Calculated properties

| crystal | space group | case | method | remark | result | experimental value |
|---|---|---|---|---|---|---|
| Hf2TiSe3Te3 | Cm | sheet, 1 layer | DFT (r2SCAN) | - | work function Φ 4.95 eV | - |
| CaCdF4(100) slab | No. 59 | 3.9 Å thick layer | PBEsol+D3 | - | electron affinity (EA) 3.04 eV | - |
| Ti3Co3Ge2Si | No. 143 | substitutional antimony impurity at the germanium site (next to 3 Co and 6 Ti), site fraction 1/6 | DFT-PBEsol | - | substitutional energy 0.92 eV | - |
| B20 AlPt | P213 | (001) surface, 9.7 Å film | DFT-PBEsol | - | average distance from each atom to its closest neighbor 2.538 Å; slab thickness between the outermost nuclei 8.010 Å; shortest interatomic distance 2.497 Å | - |
| Zr3CN2 | P-3m1 | - | PET-MAD-S 1.6 (machine-learned potential) | - | Hill shear modulus 148.3 GPa; Young's modulus (Voigt–Reuss–Hill average) 361.9 GPa; elastic constant C11 407.5 GPa; elastic constant C12 111.6 GPa; elastic constant C13 131.1 GPa; elastic constant C33 376.0 GPa | - |
| HfZrS3Se | No. 8 | - | PET-OMat-S+D3(BJ) (machine-learned potential) | - | Hill shear modulus 24.89 GPa; Young's modulus (Voigt–Reuss–Hill average) 60.73 GPa | - |
| Cd4SSeTe2(010) slab | No. 8 | 6.6 Å thick layer | DFT-PBEsol | - | electron affinity (EA) 4.00 eV | - |
| Na2LiRh3O6 | No. 12 | - | DFT-PBE | - | ρ 5.902 g/cm^3; average distance from each atom to its closest neighbor 2.139 Å; unit-cell parameter a 5.435 Å; cell parameter along the b axis 9.407 Å; lattice parameter c 5.355 Å; lattice parameter β (conventional cell) 109.9 degrees | - |
| Cd4ZnSe3S2 | No. 8 | - | PET-OMAD-S (machine-learned potential) | - | incompressibility 56 GPa | - |
| Al5InN6(010) slab | No. 12 | 13.3 Å thick layer | DFT-PBE | doubtful: it includes the strain energy of another functional's geometry | surface energy per unit area 3.18 J m⁻² | - |
| B1 ScN(001) slab | - | 20.3 Å thick layer | DFT-PBE | - | surface energy per unit area 1.17 J m⁻² | - |
| γ''-FeN(110) slab | - | 10.3 Å thick layer | RPBE | doubtful: it includes the strain energy of another functional's geometry | surface energy per unit area 1.71 J m⁻² | - |
| RuCoSi2 | No. 123 | - | MACE-MPA-0 (machine-learned potential) | - | elastic constant C44 77.99 GPa | - |
| TiSiC2 | No. 156 | neutral titanium vacancy defect (site 3 of 3), 36-atom cell, chemical potentials of the pure elements | DFT-PBE | doubtful: it includes the strain energy of another functional's geometry | formation energy E_f 7.25 eV | - |
| γ-MoC(11-20) slab | No. 187 | 4.4 Å thick layer | DFT (LDA) | doubtful: it includes the strain energy of another functional's geometry | surface energy per unit area 3.83 J m⁻² | - |
| Bi4Sb2Te9 | - | free-standing 2D crystal | HSE06@PBE | - | E_vac − E_VBM 5.45 eV | - |
| Li5Mg(10-10) slab | No. 189 | 4.6 Å thick layer | DFT-PBEsol | - | DOS near E_F (about ±0.2 eV) 0.581 states/eV per atom | - |
| WMoSi4(100) slab | No. 65 | 4.5 Å thick layer | DFT (r2SCAN) | - | DOS near E_F (about ±0.2 eV) 0.645 states/eV per atom | - |
| RhCo4Ni2 | R3m | - | SevenNet-l3i5 (machine-learned potential) | - | Hill shear modulus 81.54 GPa; Young's modulus (Voigt–Reuss–Hill average) 217.4 GPa; elastic constant C11 366.3 GPa; elastic constant C12 169.3 GPa; elastic constant C13 128.9 GPa; elastic constant C33 366.1 GPa | - |
| InAlAs2(11-20) slab | No. 156 | 10.4 Å thick layer | DFT (r2SCAN) | - | E_vac − E_VBM 5.39 eV | - |
| SnGeSi(001) slab | No. 12 | H-terminated 16.0 Å slab | r2SCAN+D3(BJ) | - | electron affinity (EA) 3.90 eV | - |
| Si3SnC2 | No. 150 | - | DFT (LDA) | - | polycrystalline transverse sound velocity 4.798 km s⁻¹; Debye temperature from elastic constants 653.4 K | - |
| fcc La(111) slab | - | 11.8 Å thick layer | RPBE | - | work function Φ 3.16 eV | La (P63/mmc): work function 3.3 eV (thermal work function) |
| cubic GeTe(100) slab | - | 12.0 Å thick layer | DFT-PBE | doubtful: the cells may differ in a second way, such as a distortion that only some of them made, so their differences needn't come from the stated change | E_vac − E_VBM 4.31 eV | - |